Compound, Symmetry, System, Functional, Remark, Result
Co5Mn2Pt, "P4mm, no. 99", +2% biaxial strain in the (110) plane, DFT-r2SCAN, -, mean density of states in a window of roughly ±0.2 eV centred on E_F 0.655 states/eV per atom; spin polarisation in the vicinity of the Fermi level -55.54 %; largest atomic spin magnetic moment 3.684 μB
AuV, "P21/m, no. 11", -, DFT-PBEsol, "doubtful: the k-mesh, or the interpolation on it, may be too coarse", mean density of states in a window of roughly ±0.2 eV centred on E_F 0.778 states/eV per atom